{"formula": "a-In-Ga-O (cation ratio In:Ga = 1:5)", "case": "H on metal at an O vacancy holding two H (charge +2)", "xc": "r²SCAN", "remark": "such values missed their lab check, which had only other elements; a learned potential made the glass; some sites include a lasting rearrangement of the glass", "unsigned quadrupolar coupling C_Q of the ²H nucleus, average of 9 sites [MHz]": 0.068, "minimum magnitude of the ²H quadrupolar coupling constant C_Q over 9 sites [MHz]": 0.040, "²H C_Q magnitude (max. of 9 sites) [MHz]": 0.082, "1σ width of the distribution of ²H quadrupolar coupling (C_Q) magnitudes over 9 sites [MHz]": 0.013}
{"formula": "amorphous In-Zn oxide (In:Zn = 1:3)", "case": "H on metal at an O vacancy holding one H (charge -1; with two electrons trapped on metals)", "xc": "r²SCAN", "remark": "such values missed their lab check, which had only other elements; a learned potential made the glass; most sites may ionize in a larger cell; some sites aren't minima in HSE06; some sites include a lasting rearrangement of the glass; most sites are probably less stable than at charge +1", "unsigned quadrupolar coupling C_Q of the ²H nucleus, average of 27 sites [MHz]": 0.063, "minimum magnitude of the ²H quadrupolar coupling constant C_Q over 27 sites [MHz]": 0.031, "²H C_Q magnitude (max. of 27 sites) [MHz]": 0.092, "1σ width of the distribution of ²H quadrupolar coupling (C_Q) magnitudes over 27 sites [MHz]": 0.014, "mean ²H abs(C_Q), 7 sites bonded to 1 In and 1 Zn [MHz]": 0.065, "size of the quadrupole coupling C_Q of ²H, mean over the 15 sites where it's bonded to 2 Zn [MHz]": 0.061}
{"formula": "amorphous Ga-Zn oxide (Ga:Zn = 2:1)", "case": "hydroxyl's H at an O vacancy holding two H (charge +2)", "xc": "LAK on r²SCAN geometries", "remark": "such values missed their lab check, which had only other elements; a learned potential made the glass; some sites include a lasting rearrangement of the glass", "unsigned quadrupolar coupling C_Q of the ²H nucleus, average of 8 sites [MHz]": 0.251, "minimum magnitude of the ²H quadrupolar coupling constant C_Q over 8 sites [MHz]": 0.176, "²H C_Q magnitude (max. of 8 sites) [MHz]": 0.288, "1σ width of the distribution of ²H quadrupolar coupling (C_Q) magnitudes over 8 sites [MHz]": 0.041}
{"formula": "amorphous In-Zn oxide (In:Zn = 1:1)", "case": "H on metal at interstitial H (charge -1)", "xc": "r²SCAN", "remark": "such values missed their lab check, which had only other elements; a learned potential made the glass; some sites may ionize in a larger cell; some sites aren't minima in HSE06; some sites include a lasting rearrangement of the glass; most sites probably have a lower form", "mean ²H abs(C_Q), 9 sites bonded to 1 In and 1 Zn [MHz]": 0.067, "mean ²H abs(C_Q), 3 sites bonded to 1 In and 2 Zn [MHz]": 0.050, "size of the quadrupole coupling C_Q of ²H, mean over the 5 sites where it's bonded to 2 Zn [MHz]": 0.052}
{"formula": "a-InGaZnO (In:Ga:Zn = 1:1:4)", "case": "H on metal at interstitial H (charge -1)", "xc": "HSE06 on r²SCAN geometries", "remark": "such values missed their lab check, which had only other elements; a learned potential made the glass; some sites include a lasting rearrangement of the glass; most sites probably have a lower form", "unsigned quadrupolar coupling C_Q of the ²H nucleus, average of 24 sites [MHz]": 0.059, "minimum magnitude of the ²H quadrupolar coupling constant C_Q over 24 sites [MHz]": 0.031, "²H C_Q magnitude (max. of 24 sites) [MHz]": 0.084, "1σ width of the distribution of ²H quadrupolar coupling (C_Q) magnitudes over 24 sites [MHz]": 0.016, "mean ²H abs(C_Q), 4 sites bonded to 1 In and 1 Zn [MHz]": 0.060, "size of the quadrupole coupling C_Q of ²H, mean over the 9 sites where it's bonded to 2 Zn [MHz]": 0.057}
{"formula": "a-InGaZnO (In:Ga:Zn = 1:4:1)", "case": "hydroxyl's H at interstitial H (charge +1)", "xc": "LAK on r²SCAN geometries", "remark": "such values missed their lab check, which had only other elements; a learned potential made the glass; some sites include a lasting rearrangement of the glass", "mean abs(C_Q) for ²H over the 6 sites whose O is coordinated to 1 In + 1 Ga [MHz]": 0.251, "mean abs(C_Q) for ²H over the 3 sites whose O is coordinated to 1 In + 2 Ga [MHz]": 0.186, "size of the quadrupole coupling C_Q of ²H (mean over the 4 sites where its O is bonded to 1 In, 1 Ga and 1 Zn) [MHz]": 0.243}
{"formula": "a-In-Zn-O (cation ratio In:Zn = 2:1)", "case": "H on metal at an O vacancy holding one H (charge +1)", "xc": "LAK on r²SCAN geometries", "remark": "such values missed their lab check, which had only other elements; a learned potential made the glass; some sites aren't minima in HSE06; some sites include a lasting rearrangement of the glass", "unsigned quadrupolar coupling C_Q of the ²H nucleus, average of 24 sites [MHz]": 0.054, "minimum magnitude of the ²H quadrupolar coupling constant C_Q over 24 sites [MHz]": 0.022, "²H C_Q magnitude (max. of 24 sites) [MHz]": 0.086, "1σ width of the distribution of ²H quadrupolar coupling (C_Q) magnitudes over 24 sites [MHz]": 0.014, "size of the quadrupole coupling C_Q of ²H, mean over the 15 sites where it's bonded to 2 In [MHz]": 0.055, "mean ²H abs(C_Q), 3 sites bonded to 2 In and 1 Zn [MHz]": 0.039}
{"formula": "a-InGaZnO (In:Ga:Zn = 1:3:2)", "case": "hydroxyl's H at interstitial H (charge -1; with two electrons trapped on metals)", "xc": "HSE06 on r²SCAN geometries", "remark": "such values missed their lab check, which had only other elements; a learned potential made the glass; some sites may ionize in a larger cell; some sites include a lasting rearrangement of the glass; most sites are probably less stable than at charge +1", "unsigned quadrupolar coupling C_Q of the ²H nucleus, average of 33 sites [MHz]": 0.251, "minimum magnitude of the ²H quadrupolar coupling constant C_Q over 33 sites [MHz]": 0.105, "²H C_Q magnitude (max. of 33 sites) [MHz]": 0.303, "1σ width of the distribution of ²H quadrupolar coupling (C_Q) magnitudes over 33 sites [MHz]": 0.048, "mean abs(C_Q) for ²H over the 8 sites whose O is coordinated to 1 Ga + 1 Zn [MHz]": 0.271, "size of the quadrupole coupling C_Q of ²H (mean over the 7 sites where its O is bonded to 1 In, 1 Ga and 1 Zn) [MHz]": 0.242}
{"formula": "a-Ga-Zn-O (cation ratio Ga:Zn = 1:5)", "case": "hydroxyl's H at interstitial H (charge -1; with two electrons trapped on metals)", "xc": "HSE06 on r²SCAN geometries", "remark": "such values missed their lab check, which had only other elements; a learned potential made the glass; some sites may ionize in a larger cell; most sites include a lasting rearrangement of the glass; most sites are probably less stable than at charge +1", "unsigned quadrupolar coupling C_Q of the ²H nucleus, average of 30 sites [MHz]": 0.244, "minimum magnitude of the ²H quadrupolar coupling constant C_Q over 30 sites [MHz]": 0.155, "²H C_Q magnitude (max. of 30 sites) [MHz]": 0.310, "1σ width of the distribution of ²H quadrupolar coupling (C_Q) magnitudes over 30 sites [MHz]": 0.043, "mean abs(C_Q) for ²H over the 5 sites whose O is coordinated to 1 Ga + 1 Zn [MHz]": 0.242, "mean abs(C_Q) for ²H over the 3 sites whose O is coordinated to 1 Ga + 2 Zn [MHz]": 0.231}